the reaction Rh(CH2CHCH2)(CO)2* → Rh(CH2CHCH2)(CO)* + CO* on Rh(211) precovered with 7.5 CO per nm², 1.07 nm² cell
functional: harmonic transition-state theory on rev-vdW-DF2
remark: this method missed its lab check on clean surfaces' barriers; may be too fast, as any rise to the separated fragments isn't counted
decadic logarithm of the reactive sticking coefficient at 300 °C in the absence of blocking by the layer: 0.0

the reaction N2H4* → 2 NH2* on Ru(0001) precovered with 1.3 hfac per nm², 1.59 nm² cell, hfac: hexafluoroacetylacetonate
functional: harmonic transition-state theory on rev-vdW-DF2
remark: this method missed its lab check on clean surfaces' barriers; any barrier to entering the layer is left out
decadic logarithm of the reactive sticking coefficient at 300 °C in the absence of blocking by the layer: 0.0